DFT results

Formula	Space group	Theory	Effective mass of electrons [m0]
SiAsS3	#12	r2SCAN+rVV10	0.83
YSb5O12	#166	r2SCAN	1.50
Cs2TcBr2Cl4	C2/m	r2SCAN+rVV10	19.00
InLuFr2I6	#225	r2SCAN+rVV10	0.42
PaTbGe2O8	#119	r2SCAN	35.00
Co2Sc2O7	I41/a	r2SCAN+U	1.00
PmO3H3	#176	r2SCAN	0.61
orthorhombic lanthanum scandate	#62	r2SCAN	1.50